{"formula": "Ti2Sn", "sg": "P63/mmc", "case": "Er substituting for Sn, 16.7% Er", "xc": "HSE06", "spin polarisation near the Fermi level [%]": -1.29, "net spin moment of the cell [μB]": 1.903, "largest spin moment on one atom [μB]": 3.175}
{"formula": "alpha-PbO2-type magnesium fluoride", "case": "substitutional Bi on the Mg site (BiMg), site fraction 1/8", "xc": "optPBE-vdW", "net spin moment of the cell [μB]": 0.999, "largest spin moment on one atom [μB]": 0.435}
{"formula": "W5Mo3", "sg": "R32", "case": "(10-10) surface, 8.2 Å film", "xc": "r2SCAN+SOC", "work function [eV]": 4.44}
{"formula": "ordered Rb₂S₀.₅Se₀.₅", "sg": "R3̄m", "case": "(112̄0) slab, 11.0 Å slab", "xc": "LAK", "electron affinity [eV]": 1.57}